At the HSE06-D3(BJ)//r2SCAN+rVV10 level, the etch step (*O)HfF3 + HCl(g) → *OH + HfClF3(g) (HCl breaking the last Hf-O back bond; once the site has reacted with 2 HF; Hf in place of the reacting Si atom; the site also has a dative bond to *OH) on low-cristobalite SiO₂(101) carrying 4.9 single silanol (≡Si–OH) sites per nm² (1.63 nm² surface cell) (remark: the reference surface relaxed to a lower form; the saddle covers only a later part of the step) shows a calculated transition-state bandgap of the thin slab with surface states of 7.47 eV.
At the HSE06-D3(BJ)//r2SCAN+rVV10 level, the etch step (*O)(*Si)(*SiF)SiF + HF(g) → (*O)(*SiF)SiF2 + *SiH (HF breaking the Si-Si back bond; O inserted in one of its back bonds) on Si(100)-2×1 with the dangling bond of every dimer atom saturated by one F (1.18 nm² surface cell) (remark: its k-points omit Γ, so the gap may be too wide) shows a calculated band gap of the thin slab before the reaction step, including surface states of 2.10 eV, a highest occupied level of the slab relative to the vacuum level before reaction of -7.22 eV, an energy of the lowest unoccupied state of the initial slab, referenced to vacuum of -5.11 eV, a calculated transition-state bandgap of the thin slab with surface states of 2.01 eV and a calculated E_gap (thin slab, incl. surface states, products adsorbed) of 2.13 eV.